Simulation summary

[hybrid DFT (HSE06)] amorphous Y2O3 film on amorphous SiO2, Y atom (bonded to 8 O at 2.11 to 2.94 Å; 0.5 Å into the amorphous Y2O3 from the interface) in a stack (remark: one small model of the interface): intrinsic-atomic-orbital (IAO) charge of Y (ground state) = 1.29 e